Calculated properties

formula, symmetry, system, method, remark, result, expt.
Sr₂SiO₄, #62, -, HSE, -, calculated band gap 5.20 eV, -
TaAu₂CuTe₄, #144, -, HSE, -, calculated band gap 1.80 eV, -
BaSr2Ta2Si2N8, Pca21, -, r²SCAN, -, shear elastic modulus 49 GPa; E 125 GPa, -
rock-salt InTe, -, -, r²SCAN+rVV10, -, plasma energy (minimum over polarisation directions) 6.73 eV; ratio of the two largest principal plasma energies (smaller/larger) 1; solar absorptance of a flat surface 38 %; LSPR quality factor −ε′/ε″ (λ = 800 nm) 2.38; reflectivity R(λ = 800 nm) 71 %; polarization contrast in reflectance at 800 nm 0 points, -
W₃O₁₃P₂, #38, -, r²SCAN+rVV10, -, current spin polarization P (majority minus minority) 0.00 %; rms group velocity of electrons at the Fermi energy 5.23 10⁵ m/s; smallest principal plasma frequency 0.47 eV; ρλ 40.5 10⁻¹⁶ Ω m²; ρλ figure of merit along the optimum axis 14.6 10⁻¹⁶ Ω m²; resistivity times electron mean free path along the axis where the product is largest 364.9 10⁻¹⁶ Ω m², -
BeV₂C₂, #194, -, r²SCAN, -, theoretical density 5.31 g/cm3; signed distance to the hull of all other phases (positive above) 170 meV per atom; cohesive energy of the solid 6.05 eV/atom; DOS(E_F) 0.51 per eV per atom, -
MgSc₄B₄ON₂, #160, -, "phonons alone in r²SCAN, at 300 K", -, "electronic mean free path ℓ at T = 300 K from r²SCAN, with any spin–orbit coupling correction included 5.4 nm; phonon contribution to the electrical resistivity at 300 K at the r2SCAN level, with any spin-orbit coupling (SOC) correction included 57.64 micro-ohm cm", -
BiGeTe₃, #36, temperature: 300, r²SCAN+rVV10, -, "c-axis phonon thermal conductivity κ_ph at T = 300 K (Boltzmann transport equation, r²SCAN meta-GGA) 0.80 W/(m·K)", -
Al₄MgTe₇, #5, -, HSEsol, -, electronic dielectric constant 6.81; minimum optical phonon frequency at q = 0 47 1/cm; maximum zone-center phonon frequency with LO-TO splitting 362 1/cm, -
In₂B₃Se₃(01-1) surface, #2, -, r²SCAN, perhaps lowered by a distortion, surface energy σ 0.14 J/m^2, -
15R-ZnS, -, -, "r²SCANh, of the electrons alone, at long wavelengths", -, birefringence Δn 0.017; refr. index 2.270, "ZnS (wurtzite, P63mc): size of the birefringence 0.02; ZnS (β, F-43m): refractive index 2.4"
Pr₂O₂S, #194, -, Boltzmann equation in r²SCAN+rVV10, -, coherence fraction κ_C/(κ_P + κ_C) at 300 K from r2SCAN BTE calculations 1.00 %; max/min LTC anisotropy at 300 K (DFT-r2SCAN + BTE) 1.52; smallest principal value of the lattice thermal conductivity tensor at 300 K from the Boltzmann transport equation with r²SCAN 10.99 W/(m·K); average phonon linewidth-to-frequency ratio at 300 K from the Boltzmann transport equation with r2SCAN 1.00 %; mean phonon thermal conductivity κ_ph at 300 K calculated using r2SCAN with van der Waals corrections 14.8 W/(m·K), -